DFT results

formula & symmetry & system & theory & surface formation energy [J/m^2] \\
\hline
D023 ZrAl₃ (100) & No. 139 & 6.0 Å thick & SevenNet-0 (machine-learned potential) & 1.56 \\